ScV3O9 (space group C2/c), holes by r²SCAN with spin–orbit coupling (remark: The holes are so heavy that they may hop rather than move in bands, which the calculation assumes) => thermopower at 300 K for a doping level of 1e+18 cm⁻³ 762 uV/K, thermopower at 300 K for a doping level of 1e+19 cm⁻³ 563 uV/K, thermopower at 300 K for a doping level of 1e+20 cm⁻³ 365 uV/K, thermopower at 300 K for a doping level of 1e+21 cm⁻³ 163 uV/K
OSTh (space group P4/nmm), electron transport by HSE06 with spin–orbit coupling => thermopower at 300 K for a doping level of 1e+18 cm⁻³ -396 uV/K, thermopower at 300 K for a doping level of 1e+19 cm⁻³ -205 uV/K, thermopower at 300 K for a doping level of 1e+20 cm⁻³ -64 uV/K
K₂P₃ (space group Fmmm), holes by HSE06 with spin–orbit coupling => thermopower at 300 K for a doping level of 1e+18 cm⁻³ 466 uV/K, thermopower at 300 K for a doping level of 1e+19 cm⁻³ 272 uV/K, thermopower at 300 K for a doping level of 1e+20 cm⁻³ 110 uV/K, thermopower at 300 K for a doping level of 1e+21 cm⁻³ 25 uV/K
As₂Ca₃P (space group P6̄2m), electron transport by HSE06 with spin–orbit coupling => thermopower at 300 K for a doping level of 1e+18 cm⁻³ -444 uV/K, thermopower at 300 K for a doping level of 1e+19 cm⁻³ -253 uV/K, thermopower at 300 K for a doping level of 1e+20 cm⁻³ -106 uV/K, thermopower at 300 K for a doping level of 1e+21 cm⁻³ -26 uV/K
Nb₂O₇Sr₂ (space group Cmcm), holes by HSE06 with spin–orbit coupling => thermopower at 300 K for a doping level of 1e+18 cm⁻³ 717 uV/K, thermopower at 300 K for a doping level of 1e+19 cm⁻³ 519 uV/K, thermopower at 300 K for a doping level of 1e+20 cm⁻³ 320 uV/K, thermopower at 300 K for a doping level of 1e+21 cm⁻³ 125 uV/K
Cd₂OS (space group Cmc2₁), electron transport by HSE06 with spin–orbit coupling => thermopower at 300 K for a doping level of 1e+18 cm⁻³ -255 uV/K, thermopower at 300 K for a doping level of 1e+19 cm⁻³ -95 uV/K, thermopower at 300 K for a doping level of 1e+20 cm⁻³ -26 uV/K
2H-MoTe₂, holes by HSE06 with spin–orbit coupling => thermopower at 300 K for a doping level of 1e+18 cm⁻³ 577 uV/K, thermopower at 300 K for a doping level of 1e+19 cm⁻³ 380 uV/K, thermopower at 300 K for a doping level of 1e+20 cm⁻³ 194 uV/K, thermopower at 300 K for a doping level of 1e+21 cm⁻³ 50 uV/K
B₉MgN (space group R3̄m), electron transport by r²SCAN with spin–orbit coupling => thermopower at 300 K for a doping level of 1e+18 cm⁻³ -487 uV/K, thermopower at 300 K for a doping level of 1e+19 cm⁻³ -292 uV/K, thermopower at 300 K for a doping level of 1e+20 cm⁻³ -120 uV/K, thermopower at 300 K for a doping level of 1e+21 cm⁻³ -42 uV/K
dolomite-type B₂O₆SnSr, electron transport by HSE06 with spin–orbit coupling => thermopower at 300 K for a doping level of 1e+18 cm⁻³ -441 uV/K, thermopower at 300 K for a doping level of 1e+19 cm⁻³ -248 uV/K, thermopower at 300 K for a doping level of 1e+20 cm⁻³ -90 uV/K, thermopower at 300 K for a doping level of 1e+21 cm⁻³ -28 uV/K
H₉InN₂O₈P₂ (space group Fdd2), electron transport by r²SCAN with spin–orbit coupling => thermopower at 300 K for a doping level of 1e+18 cm⁻³ -395 uV/K, thermopower at 300 K for a doping level of 1e+19 cm⁻³ -204 uV/K, thermopower at 300 K for a doping level of 1e+20 cm⁻³ -63 uV/K
MgHg2Cd2Te5 (space group I-4m2), electrons by r²SCAN with spin–orbit coupling (remark: The undoped crystal's own electrons and holes change the coefficient by 10 μV/K or more up to 10¹⁸ per cm³ at 900 K, and the second set's often at heavier doping and lower temperature too. Those values hang on the gap, and on giving electrons and holes the same relaxation time. r2SCAN usually makes a gap too narrow. HSE06 gives these bands a gap of 0.77 eV) => thermopower at 300 K for a doping level of 1e+18 cm⁻³ -165 uV/K, thermopower at 300 K for a doping level of 1e+19 cm⁻³ -55 uV/K
Cu₃Se₂TaTe₂ (space group Cmm2), electron transport by HSE06 with spin–orbit coupling => thermopower at 300 K for a doping level of 1e+18 cm⁻³ -587 uV/K, thermopower at 300 K for a doping level of 1e+19 cm⁻³ -392 uV/K, thermopower at 300 K for a doping level of 1e+20 cm⁻³ -218 uV/K, thermopower at 300 K for a doping level of 1e+21 cm⁻³ -74 uV/K
CaPdP2O7 (space group Imma), holes by HSE06 with spin–orbit coupling => thermopower at 300 K for a doping level of 1e+18 cm⁻³ 669 uV/K, thermopower at 300 K for a doping level of 1e+19 cm⁻³ 471 uV/K, thermopower at 300 K for a doping level of 1e+20 cm⁻³ 270 uV/K, thermopower at 300 K for a doping level of 1e+21 cm⁻³ 54 uV/K
Ga5P3Se3 (space group Pmm2), electrons by HSE06 with spin–orbit coupling => thermopower at 300 K for a doping level of 1e+18 cm⁻³ -316 uV/K, thermopower at 300 K for a doping level of 1e+19 cm⁻³ -145 uV/K, thermopower at 300 K for a doping level of 1e+20 cm⁻³ -74 uV/K, thermopower at 300 K for a doping level of 1e+21 cm⁻³ -43 uV/K
Cu2HfSeS2 (space group C2/m), holes by r²SCAN with spin–orbit coupling (remark: The undoped crystal's own electrons and holes change the coefficient by 10 μV/K or more up to 10¹⁹ per cm³ at 900 K, and the second set's often at heavier doping and lower temperature too. Those values hang on the gap, and on giving electrons and holes the same relaxation time. r2SCAN usually makes a gap too narrow. HSE06 gives these bands a gap of 1.48 eV) => thermopower at 300 K for a doping level of 1e+18 cm⁻³ 482 uV/K, thermopower at 300 K for a doping level of 1e+19 cm⁻³ 290 uV/K, thermopower at 300 K for a doping level of 1e+20 cm⁻³ 145 uV/K, thermopower at 300 K for a doping level of 1e+21 cm⁻³ 79 uV/K
CaBi4O9 (space group P2/c), holes by HSE06 with spin–orbit coupling => thermopower at 300 K for a doping level of 1e+18 cm⁻³ 638 uV/K, thermopower at 300 K for a doping level of 1e+19 cm⁻³ 441 uV/K, thermopower at 300 K for a doping level of 1e+20 cm⁻³ 253 uV/K, thermopower at 300 K for a doping level of 1e+21 cm⁻³ 96 uV/K
O₉Sr₃W₂ (space group R3̄c), electron transport by HSE06 with spin–orbit coupling (remark: The electrons are so heavy that they may hop rather than move in bands, which the calculation assumes) => thermopower at 300 K for a doping level of 1e+18 cm⁻³ -754 uV/K, thermopower at 300 K for a doping level of 1e+19 cm⁻³ -556 uV/K, thermopower at 300 K for a doping level of 1e+20 cm⁻³ -357 uV/K, thermopower at 300 K for a doping level of 1e+21 cm⁻³ -155 uV/K
BSe₃Tl (space group Cc), holes by HSE06 with spin–orbit coupling => thermopower at 300 K for a doping level of 1e+18 cm⁻³ 532 uV/K, thermopower at 300 K for a doping level of 1e+19 cm⁻³ 335 uV/K, thermopower at 300 K for a doping level of 1e+20 cm⁻³ 151 uV/K, thermopower at 300 K for a doping level of 1e+21 cm⁻³ 38 uV/K
Ca₂LaO₆Sb (space group P2₁/c), holes by r²SCAN with spin–orbit coupling => thermopower at 300 K for a doping level of 1e+18 cm⁻³ 645 uV/K, thermopower at 300 K for a doping level of 1e+19 cm⁻³ 448 uV/K, thermopower at 300 K for a doping level of 1e+20 cm⁻³ 261 uV/K, thermopower at 300 K for a doping level of 1e+21 cm⁻³ 117 uV/K
monoclinic CNa₂O₃, electron transport by HSE06 with spin–orbit coupling => thermopower at 300 K for a doping level of 1e+18 cm⁻³ -431 uV/K, thermopower at 300 K for a doping level of 1e+19 cm⁻³ -238 uV/K, thermopower at 300 K for a doping level of 1e+20 cm⁻³ -83 uV/K
InPS₃Se (space group P1), holes by r²SCAN with spin–orbit coupling => thermopower at 300 K for a doping level of 1e+18 cm⁻³ 476 uV/K, thermopower at 300 K for a doping level of 1e+19 cm⁻³ 282 uV/K, thermopower at 300 K for a doping level of 1e+20 cm⁻³ 121 uV/K, thermopower at 300 K for a doping level of 1e+21 cm⁻³ 75 uV/K
BiInF6 (space group R-3), electrons by HSE06 with spin–orbit coupling => thermopower at 300 K for a doping level of 1e+18 cm⁻³ -630 uV/K, thermopower at 300 K for a doping level of 1e+19 cm⁻³ -432 uV/K, thermopower at 300 K for a doping level of 1e+20 cm⁻³ -240 uV/K, thermopower at 300 K for a doping level of 1e+21 cm⁻³ -85 uV/K
CaP₃ (space group P1̄), holes by HSE06 with spin–orbit coupling => thermopower at 300 K for a doping level of 1e+18 cm⁻³ 424 uV/K, thermopower at 300 K for a doping level of 1e+19 cm⁻³ 234 uV/K, thermopower at 300 K for a doping level of 1e+20 cm⁻³ 89 uV/K, thermopower at 300 K for a doping level of 1e+21 cm⁻³ 29 uV/K
CaCu4As2 (space group R-3m), holes by r²SCAN with spin–orbit coupling (remark: The undoped crystal's own electrons and holes change the coefficient by 10 μV/K or more up to 10²¹ per cm³ at 300 K, up to 10²¹ at 600 K and up to 10²¹ at 900 K, and the second set's often at heavier doping and lower temperature too. Those values, of which some even have their sign reversed, hang on the overlap, and on giving electrons and holes the same relaxation time. r2SCAN can close a real gap. HSE06 gives these bands no gap) => thermopower at 300 K for a doping level of 1e+18 cm⁻³ -10 uV/K, thermopower at 300 K for a doping level of 1e+19 cm⁻³ -10 uV/K, thermopower at 300 K for a doping level of 1e+20 cm⁻³ -11 uV/K, thermopower at 300 K for a doping level of 1e+21 cm⁻³ -15 uV/K